Computed values

Calculations on BaAg2SnSe3Te (P1) (-2% biaxial strain in the (001) plane) with PBEsol yield a volume per atom of 27.8 Å3/atom.

Calculations on Ag2RaSiS4 (I222, no. 23) with PET-MAD-S 1.6+D3(BJ) (machine-learned potential) (remark: doubtful) yield a volume per atom of 23.7 Å3/atom.

Calculations on Ga3Zn3Cd2 (R32, no. 155) with PET-OMAD-S (machine-learned potential) yield a volume per atom of 17.6 Å3/atom.

With HSE06, we obtain for ZrCs2Br5Cl (I4mm, no. 107) a volume per atom of 37.8 Å3/atom.